Simulation summary

1. pyridine adsorbed on Si(100)-(2×1), with one F on each dimer atom, coverage 0.85 per nm², reacted: its N on 1 Si, 1 of its C on 1 Si, inserted into a surface bond, and in the surface 1 Si-Si bond opened: rev-vdW-DF2//r²SCAN+rVV10 (remark: not checked against measurements; other products may be lower) E_ads for reactive adsorption from the gas phase (negative if exothermic) -0.55 eV
2. ZrCl4(ads) on a-SiO2, Si-CH3 site density 4.1 /nm², coverage 0.69 per nm², reacted: split into ZrCl3 (on O) and Cl (on Si), 1 Zr-Cl bond opened: r²SCAN+rVV10 (remark: not checked against measurements; one small patch, and a learned potential made the glass; other products may be lower) E_ads for reactive adsorption from the gas phase (negative if exothermic) -1.30 eV